compound  space group  method  N(E$_{F}$) [per eV per atom]
Mo9Ge  C2/m  PBEsol  0.56
NZn$_{2}$  R-3m  r2SCAN  0.062
As$_{2}$CrSnSr  R-3m  r2SCAN  0.17
In7Si  P21/m  r2SCAN  0.35
Ca$_{2}$Ge$_{5}$La$_{3}$  Cmcm  r2SCAN  0.47
CuNiSi$_{2}$  Cmcm  r2SCAN  0.20
Co$_{2}$Cu$_{2}$H$_{5}$Ni$_{6}$  P-3m1  r2SCAN  0.512
CoAgAs  P21/c  r²SCAN+rVV10  0.34
AuCd$_{2}$Rh$_{3}$Y$_{2}$  P-4m2  r²SCAN+rVV10  0.318
CMo$_{4}$Ta  P4/nmm  r2SCAN  0.42
CoSi$_{2}$Sn$_{2}$  P1  r2SCAN  0.21
O$_{6}$Os$_{2}$Ru  P4$_{2}$/mnm  r2SCAN  0.386
BaOZn  P4/nmm  r2SCAN  0.10
P$_{5}$Ti$_{2}$V$_{3}$  Cmcm  r²SCAN+rVV10  0.48
Ba$_{2}$GaGe$_{2}$K$_{2}$  C2/m  r2SCAN  0.724
ZnFeAl2Te6  P2  r²SCAN+rVV10  0.17